Within r²SCAN, KLiTe (potassium lithium telluride) (P-6m2) is found to have an electronic contribution to the dielectric constant from r2SCAN of 3.95.
Cs2TeSe4 (Cmcm) was studied in r²SCAN, where its electronic contribution to the dielectric constant from r2SCAN equals 6.55.
Ba2SmTaO6 (barium samarium tantalum oxide) (C2/m) was studied in r²SCAN, where its electronic contribution to the dielectric constant from r2SCAN equals 4.31.
LiAsP2O7 (P21) was studied in r²SCAN, where its electronic contribution to the dielectric constant from r2SCAN equals 2.73.
La3NS3 (Pnma) was studied in r²SCAN, where its electronic contribution to the dielectric constant from r2SCAN equals 6.39.
Within r²SCAN, BiAsO4 (Pmn21) is found to have an electronic contribution to the dielectric constant from r2SCAN of 4.31.
In3AsSe3 (R3m) was studied in r²SCAN, where its electronic contribution to the dielectric constant from r2SCAN equals 8.32.
Within r²SCAN, VO2F (Cc) is found to have an electronic contribution to the dielectric constant from r2SCAN of 4.79.